Nb8Mo, (110)-oriented slab, ca. 14 Å thick | r2SCAN meta-GGA | density of states within about 0.2 eV of the Fermi level: 1.211 states/eV per atom
(110)-oriented TiNb2Ru3 surface (P4/mmm), thickness t = 10.7 Å | DFT (PBEsol) | surface energy: 2.54 J/m2
HfVO4 (P2/c) | SCAN0 | calculated gap between filled and empty levels: 3.756 eV | largest spin moment on one atom: 1.003 μB
Cu2InAlTe4 (I-42m), (100) surface, 12.2 Å film | PET-OMAD-S (machine-learned potential) | surface energy: 0.57 J/m2
Nb2NiSi2 (C2/m) | HSE06 hybrid DFT | density of states within about 0.4 eV of the Fermi level: 0.225 states/eV per atom | shear modulus (Hill average): 138.3 GPa | Young's modulus (Hill average): 343.0 GPa | Poisson's ratio (Hill average): 0.240 | longitudinal speed of sound in a polycrystal: 7.532 km/s | transverse speed of sound in a polycrystal: 4.406 km/s
D019 Fe3Ge (P63/mmc), (10-11) surface, 15.1 Å film | DFT (PBEsol) | density of states within about 0.2 eV of the Fermi level: 0.830 states/eV per atom | spin polarisation near the Fermi level: -24.18 % | largest spin moment on one atom: 2.432 μB
Ca2InGa3Al4 (P-4m2), neutral Al-on-Ga antisite (4-fold site), 40-atom cell, from the pure elements | PET-OMat-S (machine-learned potential) | defect formation energy: 0.18 eV
SrPt3Si2 (P6/mmm) | HSE06 hybrid DFT | density of states within about 0.4 eV of the Fermi level: 0.415 states/eV per atom